Relaxed structures from a DFT study of an O vacancy near the interface of amorphous HfO2 on amorphous Al2O3

They can include metastable forms and reference structures, such as a clean host or a free molecule. Learned potentials proposed many of the starting structures, and made any amorphous part.

A periodic cell (Al104Hf80O315), relaxed in HSE06:
499
Lattice="11 11 0 -11 11 0 0 0 23.3476" pbc="T T T"
Al 3.309 7.164 0.018
Al 3.314 18.166 0.018
O 0.751 4.519 0.139
Hf 0.046 6.555 0.237
O 0.761 15.52 0.157
Hf 1.186 9.508 0.347
Hf 0.047 17.555 0.251
Hf 1.198 20.513 0.331
Hf -6.305 13.288 0.435
Hf 4.699 13.293 0.434
O -1.331 3.07 0.505
O 3.763 5.456 0.521
O -8.591 11.184 0.514
O 2.408 11.175 0.529
O -1.32 14.069 0.512
O 3.763 16.457 0.525
O -3.851 7.271 0.603
O 7.119 7.253 0.607
Hf -2.832 12.846 0.8
Hf 8.167 12.827 0.796
Hf -6.478 9.995 0.974
Hf 4.513 9.994 0.964
O -0.932 8.241 1.146
Hf 8.057 8.937 1.079
Hf -2.924 8.95 1.079
O 1.737 7.608 1.168
O 1.741 18.619 1.159
O -0.968 19.208 1.156
O -6.576 7.822 1.334
O 4.419 7.827 1.326
O -2.411 10.991 1.471
O 8.585 10.97 1.464
O -3.54 4.99 1.595
O -3.533 15.97 1.578
O 0.985 1.945 1.67
O 1.004 12.947 1.687
Hf 5.353 5.818 1.848
O -4.678 9.825 1.796
O 6.31 9.822 1.795
Hf -5.656 5.808 1.863
O -0.821 5.643 2.007
O -6.6 12.127 1.992
O 4.398 12.14 1.996
O -5.946 14.749 1.964
O 5.056 14.746 1.956
O -0.825 16.623 2.009
Hf 0.054 3.772 2.133
Hf 0.078 14.774 2.16
O 0.843 20.887 2.323
O 0.879 9.86 2.354
O -7.602 9.923 2.623
O 3.423 9.928 2.629
O 7.054 12.747 2.603
O -3.95 12.76 2.61
Hf -8.656 11.728 2.737
Hf 2.355 11.721 2.757
O 1.637 4.404 3.012
Hf 2.89 7.994 3.066
Hf -0.342 8.333 3.147
O 1.624 15.422 3.083
Hf 2.888 18.985 3.066
Hf -0.361 19.379 3.147
O -2.544 9.033 3.159
O 8.427 9.027 3.163
Hf -2.576 5.266 3.341
O 3.89 6.273 3.304
Hf -2.565 16.266 3.316
O 3.885 17.258 3.31
Hf -3.607 10.893 3.368
Hf 7.375 10.879 3.373
O -1.46 3.488 3.532
O -4.409 6.458 3.503
O -1.468 14.483 3.533
O -4.392 17.455 3.475
O 1.174 7.177 3.724
Hf -5.703 13.641 3.673
Hf 5.302 13.623 3.662
O 1.151 18.234 3.7
O -7.517 12.837 4.118
O 3.496 12.815 4.14
O -1.567 6.964 4.183
O -1.582 17.965 4.173
O -3.914 3.945 4.326
O -3.929 14.963 4.344
O -9.728 11.835 4.431
O 8.969 11.543 4.462
O -2.026 11.559 4.481
O 1.273 11.851 4.45
Hf 2.585 5.13 4.564
O 4.532 15.224 4.612
O -6.503 15.256 4.625
Hf 2.636 16.13 4.628
Hf -3.509 7.927 4.738
Hf 7.46 7.914 4.735
O -4.631 9.733 4.711
O 6.347 9.718 4.724
O -7.74 8.501 4.941
O 3.236 8.542 4.936
O -0.212 9.152 4.979
Hf 8.395 13.486 5.038
O -0.253 20.156 4.993
O -4.536 12.55 5.144
O 6.462 12.533 5.137
Hf -2.605 13.502 5.053
O 1.88 3.507 5.549
Hf -0.223 11.106 5.49
Hf 10.775 11.109 5.483
Hf -5.252 5.543 5.641
O 1.917 14.5 5.587
Hf -5.238 16.509 5.639
O -3.212 6.005 5.711
O -3.229 17.028 5.734
O 5.724 7.521 5.841
O -5.195 7.571 5.89
Hf -6.333 9.268 6.018
Hf 4.649 9.256 6.03
O 1.362 17.053 6.045
O 1.489 6.08 6.087
Hf -0.384 7.207 6.098
O -6.823 11.241 6.074
O 4.181 11.24 6.097
Hf -8.361 12.625 6.077
Hf 2.638 12.613 6.1
O -0.909 16.096 6.139
Hf -0.439 18.18 6.075
O -0.724 2.049 6.157
O -0.833 5.14 6.152
O -2.413 8.62 6.221
O 8.544 8.603 6.231
O -0.713 13.069 6.179
O 3.843 16.846 6.478
O -9.585 11.027 6.825
O 1.416 11.019 6.833
O -2.849 3.194 6.882
O -6.676 13.777 6.932
O -2.869 14.183 6.902
O 4.362 13.802 6.991
Hf 0.661 15.13 7.032
Hf 0.716 4.158 7.061
Hf -5.355 12.232 7.193
Hf 5.656 12.224 7.193
O 0.956 8.213 7.342
O 0.943 19.205 7.312
O -1.088 10.627 7.416
O 9.914 10.618 7.415
O -4.679 5.004 7.516
Hf -2.516 5.124 7.466
O -3.266 11.828 7.515
O 7.742 11.833 7.493
O -4.688 16.007 7.519
Hf -2.544 16.116 7.486
Hf -3.063 9.839 7.586
Hf 7.942 9.843 7.592
Hf 2.599 6.945 7.748
O -5.106 10.115 7.673
O 5.901 10.108 7.682
Hf 2.581 17.955 7.658
O 1.622 2.434 7.83
O -1.388 6.96 7.847
O -7.28 8.694 7.839
O 1.614 13.421 7.84
O -1.388 17.94 7.85
O 3.725 8.686 7.86
Hf -1.553 1.807 8.067
Hf -1.566 12.803 8.085
O -0.9 3.807 8.404
Hf 0.655 9.945 8.381
O -0.914 14.809 8.422
O 1.525 16.339 8.406
Hf 0.663 20.936 8.359
O 1.462 5.394 8.473
Hf -6.196 15.087 8.519
Hf 4.904 15.038 8.602
O -7.12 11.793 8.67
O 3.889 11.79 8.68
O -5.042 13.408 8.879
O 6.013 13.36 8.918
O 4.087 5.932 9.29
O 4.145 16.897 9.303
O 0.014 0.819 9.365
O -2.605 9.241 9.376
O 8.398 9.237 9.382
Hf -6.703 9.935 9.424
Hf 4.297 9.932 9.437
O 0.004 11.816 9.377
O -2.586 5.487 9.515
O -2.596 16.492 9.53
Hf -8.783 12.653 9.619
Hf 2.229 12.661 9.622
O 3.183 3.525 9.685
O -8.865 10.343 9.742
O 3.212 14.51 9.675
O 2.139 10.345 9.752
Hf -1.557 7.34 9.865
O 0.01 8.687 9.931
Hf -1.562 18.335 9.866
O 2.26 18.306 9.93
O 0.011 19.681 9.915
O -2.11 2.186 9.98
O 2.26 7.322 9.993
O -5.208 8.472 10.021
O 5.791 8.458 10.027
O -2.119 13.19 9.994
Hf 2.194 5.23 10.341
Hf 2.222 16.228 10.29
O 5.867 10.949 10.426
O -5.132 10.974 10.409
Hf -1.406 4.058 10.517
Hf -1.408 15.064 10.526
O 0.788 3.79 10.573
O 0.808 14.807 10.569
Hf -5.432 12.949 10.826
O -5.402 15.019 10.794
O 5.633 14.988 10.778
Hf -6.46 7.147 10.867
Hf 4.529 7.151 10.887
Hf 5.595 12.902 10.866
O -0.471 6.051 11.018
O -0.479 17.052 11.02
Hf -3.751 9.62 11.067
Hf 7.254 9.6 11.075
O -7.359 8.965 11.233
O -7.3 12.501 11.243
Hf -0.803 0.847 11.289
O 3.653 8.977 11.257
Hf -0.8 11.856 11.302
O 3.717 12.501 11.256
Hf 1.533 8.901 11.375
Hf 1.529 19.89 11.353
O -2.622 7.874 11.491
O -2.62 18.866 11.498
O 1.278 1.448 11.59
O 1.289 12.459 11.59
O -2.737 11.274 11.763
O 8.254 11.274 11.76
O -2.75 4.436 12.035
Al -4.479 4.755 12.046
O 3.223 5.945 12.036
O -4.854 6.496 12.015
O 6.14 6.506 12.033
O -2.757 15.441 12.04
O 3.222 16.953 12.01
O -0.841 2.7 12.111
O -0.011 10.125 12.112
O -0.827 13.716 12.111
Al -4.488 15.761 12.051
O -0.013 21.115 12.102
Al 0.861 3.169 12.238
Al 0.877 14.186 12.233
Al -8.265 12.209 12.731
Al 2.74 12.216 12.738
O -4.542 13.073 12.661
O 6.466 13.07 12.688
Al -0.254 6.27 12.774
O 1.117 7.445 12.838
Al -0.252 17.271 12.774
O 1.12 18.445 12.826
Al -3.513 7.327 12.967
O -4.163 9.09 12.994
O 6.848 9.089 13.005
Al -3.511 18.324 12.979
O 0.64 4.771 13.107
O 0.641 15.775 13.116
O -8.876 10.46 13.22
O 2.127 10.464 13.224
Al -2.889 12.335 13.309
Al 8.12 12.326 13.318
O 2.228 2.903 13.367
O 2.236 13.91 13.372
O -1.932 6.327 13.559
Al 2.742 6.608 13.646
O -1.93 17.328 13.567
Al 2.744 17.606 13.63
O -6.763 11.65 13.65
O -1.177 11.743 13.672
O 4.244 11.65 13.658
O 9.823 11.73 13.675
O -4.422 4.59 13.838
O -4.424 15.597 13.845
Al -10.667 10.666 13.871
Al 0.332 10.676 13.877
Al -2.634 4.538 13.96
O -7.465 8.198 13.999
O 3.532 8.2 14.009
Al -2.636 15.543 13.963
Al 5.628 12.546 14.189
Al -5.378 12.555 14.165
O -2.374 2.804 14.284
Al -7.427 10.023 14.264
Al 3.575 10.024 14.268
O -2.378 13.809 14.28
O 4.367 5.874 14.497
O -3.989 11.477 14.504
O 7.02 11.469 14.518
O 4.372 16.871 14.482
Al 1.51 4.08 14.681
O -4.25 7.3 14.732
O 6.75 7.303 14.744
Al -4.174 9.713 14.657
Al 6.831 9.705 14.668
Al 1.511 15.085 14.686
O 0.855 1.194 14.892
Al -0.789 2.107 14.908
O 0.855 12.198 14.895
Al -0.793 13.114 14.907
Al -6.109 7.537 15.018
Al 4.891 7.538 15.027
O 1.939 5.829 15.078
Al -5.615 15.616 15.122
Al 5.388 15.616 15.118
O 1.948 16.834 15.075
O -0.191 9.636 15.211
O -0.186 20.629 15.21
O -0.178 3.801 15.344
O -5.828 9.503 15.287
O 5.173 9.504 15.292
O -0.179 14.803 15.349
O -5.775 13.807 15.373
O 5.227 13.808 15.379
O -2.786 9.176 15.614
O 8.22 9.17 15.623
O -2.586 5.193 15.789
O -7.936 10.809 15.78
O 3.063 10.812 15.783
O -2.585 16.195 15.798
Al -2.802 7.297 15.88
Al -2.799 18.292 15.889
O 2.393 3.191 15.989
Al -8.816 12.341 16.037
Al 2.184 12.345 16.041
O 2.394 14.194 15.993
O -1.032 7.074 16.201
O -1.027 18.071 16.209
Al -1.685 10.411 16.345
Al 9.32 10.407 16.348
O -1.373 12.207 16.312
O 9.632 12.203 16.316
Al -0.772 5.174 16.43
Al -0.767 16.175 16.437
Al 0.041 8.45 16.5
Al 0.047 19.447 16.501
O -6.685 7.349 16.681
O 4.315 7.355 16.69
Al 2.246 6.248 16.813
Al 2.259 17.25 16.811
O -5.16 15.882 16.875
O 5.845 15.882 16.872
Al -6.658 10.313 16.998
Al 4.342 10.313 17
O 1.611 7.917 17.15
Al -5.5 13.409 17.145
Al 5.502 13.41 17.15
O 1.616 18.916 17.152
Al -3.371 4.658 17.326
O -5.709 11.738 17.326
O 5.295 11.738 17.322
Al -3.377 15.662 17.331
O 0.702 5.5 17.354
O 7.244 13.848 17.36
O -3.758 13.852 17.358
O 0.714 16.497 17.354
O -3.643 7.165 17.479
O -3.643 18.161 17.486
O -0.656 9.699 17.628
O -2.992 10.974 17.603
O 8.012 10.971 17.607
Al 8.504 12.649 17.558
Al -2.5 12.651 17.557
O -0.651 20.695 17.629
O -8.529 12.547 17.746
O 2.477 12.55 17.748
Al 2.528 3.385 17.78
Al -5.382 7.629 17.808
Al 5.619 7.631 17.815
Al 2.534 14.388 17.782
O -1.428 4.371 17.93
O 3.176 5.177 17.892
O -1.415 15.379 17.942
O 3.185 16.178 17.894
O -5.473 9.347 18.021
O 5.526 9.349 18.024
O -8.042 10.069 18.201
O 2.957 10.072 18.202
Al 4.887 4.988 18.44
O -6.604 14.173 18.401
O 4.403 14.174 18.407
Al 4.897 15.989 18.442
Al 2.111 8.659 18.681
Al -4.128 10.254 18.695
Al 6.872 10.255 18.696
Al 2.113 19.658 18.684
O 1.159 3.545 18.948
Al 0.143 5.048 19.032
O 1.169 14.544 18.954
Al 0.152 16.042 19.032
O -1.874 2.048 19.128
O -3.389 5.125 19.064
O -1.877 13.051 19.126
O -3.386 16.126 19.069
O -5.682 6.587 19.167
O 5.313 6.585 19.17
Al -0.308 10.382 19.23
Al -8.316 11.509 19.245
Al 2.685 11.511 19.247
Al -0.308 21.375 19.232
Al -2.992 6.97 19.262
Al -2.992 17.969 19.269
O -1.27 6.866 19.5
O -3.344 8.865 19.497
O 7.645 8.862 19.501
O -1.274 17.876 19.517
Al -2.19 3.835 19.577
O -10.144 11.631 19.557
O 0.858 11.635 19.56
Al -2.184 14.838 19.582
O 0.67 8.986 19.666
O 0.673 19.984 19.672
O 3.049 7.927 19.948
O 3.053 18.926 19.949
O 1.117 6.253 19.962
O 1.117 17.253 19.965
O -4.296 11.431 20.089
O 6.702 11.43 20.09
Al 1.001 2.306 20.194
Al 1.007 13.309 20.204
O -8.247 12.998 20.276
O 2.759 12.998 20.281
O -5.652 15.442 20.26
O 5.353 15.446 20.265
Al 0.003 7.553 20.449
O -1.549 10.789 20.386
O 9.447 10.78 20.385
Al -7.026 14.221 20.382
Al 3.979 14.223 20.384
O -0.744 4.225 20.54
O -7.22 10.65 20.534
O 3.78 10.651 20.536
Al -2.737 12.284 20.524
Al 8.263 12.279 20.524
O -0.735 15.217 20.548
Al 0.006 18.553 20.459
Al 2.689 6.318 20.781
Al 2.691 17.317 20.782
O -3.169 14.042 20.851
O 7.833 14.039 20.853
Al -5.273 6.099 20.975
Al 5.721 6.095 20.973
O -3.735 6.991 20.986
O -3.742 17.988 20.992
O 2.984 4.542 21.121
Al -7.017 8.896 21.139
Al 3.975 8.897 21.141
O 2.987 15.542 21.123
Al -3.747 8.727 21.204
Al 7.242 8.724 21.206
Al -5.717 11.313 21.247
Al 5.282 11.316 21.249
O -5.936 13.253 21.415
O 5.07 13.257 21.418
O -5.333 9.383 21.525
O 5.659 9.382 21.537
Al -4.618 14.496 21.634
Al 6.388 14.5 21.639
O -6.674 6.975 21.712
O 4.322 6.975 21.71
O 0.485 2.422 21.905
O 0.496 13.422 21.916
Al -1.46 10.641 22.13
Al 9.537 10.627 22.13
O 0.061 8.077 22.158
O 0.066 19.084 22.17
Al -0.627 3.875 22.346
O -2.521 12.025 22.303
O 8.475 12.012 22.3
O -4.596 5.108 22.4
O 1.942 6.356 22.429
O -2.613 9.325 22.429
O 8.38 9.312 22.431
Al -0.617 14.874 22.358
O -4.602 16.103 22.395
O 1.944 17.356 22.43
O -1.56 5.534 22.724
O -1.554 16.537 22.725
O -7.867 8.977 22.783
O 3.117 8.974 22.782
Al 2.509 4.576 22.895
O -10.93 10.95 22.876
O 0.07 10.952 22.891
Al 2.512 15.578 22.897
O -5.832 11.399 23.024
O 5.169 11.403 23.026
O -8.169 13.816 23.231
O 2.834 13.816 23.234
Al 1.351 1.575 23.279
Al -3.222 5.731 23.337
Al 1.359 12.575 23.294
O -4.382 13.732 23.293
O 6.626 13.733 23.295
Al -3.224 16.727 23.325
